The reaction Hf(NMe2)4 → C8H23HfN4* + H* (by C-H scission; Hf(NMe2)4 = tetrakis(dimethylamido)hafnium) at a full inhibitor layer of pivalic acid (bound by tBuCOOH → C5H9O2* + ½ H2; 3.8 per nm²) on clean (0001) facet of Ru (1.57 nm² cell, gas at 10 Pa) was studied in transition-state theory on rev-vdW-DF2//r2SCAN+rVV10 (remark: not checked against measurements; assumes that the H is carried off; with estimated vibrations), where its log10(r_net / s⁻¹) per site at 150 °C, competing reactions neglected equals -18.5, its log10(r_net / s⁻¹) per site at 250 °C, competing reactions neglected equals -16.2 and its log10(r_net / s⁻¹) per site at 350 °C, competing reactions neglected equals -14.7.
A B substitutional on Ga neighboring an interstitial H atom in wurtzite gallium nitride (P6₃mc) (charge +1, atom: N with 1 B at 1.52 Å and 3 Ga at 2.03 to 2.05 Å, 1.5 Å from the defect) was studied in PBEsol ΔSCF on r2SCAN geometries (remark: such values missed their lab check), where its binding-energy shift of the N 1s photoemission peak from its position in the defect-free material equals 0.93 eV.
gaseous CH3CHCH2CH2CH3 was studied in ωB97M-V//ωB97X-D3(BJ) (remark: not checked against measurements; the ion is at best metastable), where its EA_ad equals -0.15 eV.
interstitial C near the interface of SiO2 on the polar faces of 4H-SiC (0.7 Å into the 4H-SiC from interface 2, the C face, (000-1), of 4H-SiC against SiO2, bonded to 1 C + 3 Si at charge +2, bonded to 1 C + 1 H + 2 Si at charge -2) was studied in HISS (remark: one site in one model; shallow levels aren't counted; the defect moves or rebonds away from this site; its depth differs with its charge), where its trap charge state in equilibrium with EF at Ev of 4H-SiC equals 2 e and its stable charge state for EF at the 4H-SiC conduction band minimum equals -1 e.